{"formula": "hydroxylated monoclinic ZrO2(-111), with 4.5 bridging OH per nm²", "case": "reaction [C4H9S]* + Hf(NMe2)4 → NMe2* + [C4H9S]Hf(NMe2)3 (Hf(NMe2)4 = tetrakis(dimethylamido)hafnium) at a full inhibitor layer of butanethiol (bound by BuSH + OH* → C4H9S* + H2O; 3.0 per nm²), 1.33 nm² cell", "xc": "HSE06-D3(BJ)//r2SCAN+rVV10", "remark": "not checked against measurements; in the adsorbed product the ligand only bridges to the surface", "E(adsorbed products) − E(separated reactants) [eV]": -0.73}
{"formula": "the reaction cyclo[CH(O)CHCHCHCHCH]* → C6H6* + O* on Mo(110)", "xc": "RPBE//rev-vdW-DF2", "remark": "not checked against measurements", "reaction energy E_rxn, non-interacting separate adsorbates [eV]": -1.94}
{"formula": "pristine Cu(111)", "case": "reaction Hthd → C11H19O2* + H* (by C-H scission; Hthd = 2,2,6,6-tetramethyl-3,5-heptanedione (enol)), 1.48 nm² cell", "xc": "r2SCAN+rVV10", "remark": "not checked against measurements", "E(adsorbed products) − E(separated reactants) [eV]": -0.39}
{"formula": "amorphous SiO2 with 4.1 OH per nm²", "case": "reaction O-[C6H15Si]* + HfCp(NMe2)3 → O-Hf(C5H5)(NMe2)2* + [C6H15Si]NMe2 (HfCp(NMe2)3 = (cyclopentadienyl)tris(dimethylamido)hafnium) at a full inhibitor layer of butyl(dimethylamino)dimethylsilane (bound by SiMe2(nBu)(NMe2) + H* → SiC6H15* + C2H7N; 2.1 per nm²), less one molecule per cell,, 1.45 nm² cell", "xc": "HSE06-D3(BJ)//r2SCAN+rVV10", "remark": "not checked against measurements; one patch of a glass that a learned potential made; the separated products may be too high; the slab has a lower form", "overall reaction energy, separated reactants to separated products [eV]": -0.51}